DFT results

| crystal | symmetry | case | method | surface formation energy [J/m^2] |
|---|---|---|---|---|
| Ba2MgBr6(10-4) surface | P21/c, no. 14 | - | r²SCAN+rVV10 | 0.3 |
| W24Mo7Sn(311) surface | Fm-3m, no. 225 | - | r2SCAN meta-GGA | 3.6 |
| Bi2SiSe4(0001) surface | R-3m, no. 166 | - | r²SCAN+rVV10 | 0.1 |
| Ti13Co8Al9 | R3m | (21-31) surface | r2SCAN meta-GGA | 2.4 |
| LiMgSb | F-43m | (311) surface | r2SCAN meta-GGA | 0.2 |
| Sr3Pt2Cu(102) surface | Pnma, no. 62 | - | r2SCAN meta-GGA | 0.6 |
| Mg3Ag2(11-20) surface | R-3m, no. 166 | - | r2SCAN meta-GGA | 0.9 |
| Hg2ZnS3(101) surface | Cc, no. 9 | - | r²SCAN+rVV10 | 0.5 |
| Sr2PtTiO6(121) surface | I4/m, no. 87 | - | r2SCAN meta-GGA | 1.5 |
| Nd4GeS3(100) surface | I4/mmm, no. 139 | - | r²SCAN+rVV10 | 0.8 |
| Fe4AlGe(010) surface | C2/m, no. 12 | - | r2SCAN meta-GGA | 1.9 |
| Tl2MnCl4(107) surface | I4/mmm, no. 139 | - | r²SCAN+rVV10 | 0.3 |